DFT results

1. Mg4 Ni3 O8 (space group I4/mmm, No. 139): DFT-HSE06 largest atomic moment 1.67 μB, magnetisation 0.00 T, lead of parallel spins over the best other order -120 meV per magnetic atom
2. Gd3 N2 O4 Ta1 (space group Cmc21, No. 36): DFT-HSE06 theoretical band gap 4.20 eV
3. Bi3 Li2 Rb1 S3 Te3 (space group C2/m, No. 12): r²SCAN+rVV10 density 5.49 g/cm³, cohesive energy 3.10 eV/atom
4. Ca1 Cd1 Hf2 O6 (space group R-3, No. 148): DFT-r2SCAN formation energy -3.19 eV/atom
5. TaVSi (space group P-62m): DFT-r2SCAN formation energy -0.62 eV/atom
6. Lu2Te3 (space group C2/m): r²SCAN+D4 formation energy -1.51 eV/atom
7. Cu16 Gd7 O32 Ti1 (space group P1, No. 1): r²SCAN+U (remark: the magnetic order is undecided) net magnetic moment 1.04 μB/atom
8. Ag1 Li1 S2 Sc2 Se2 (space group R-3m, No. 166): DFT-HSE06 formation energy -1.59 eV/atom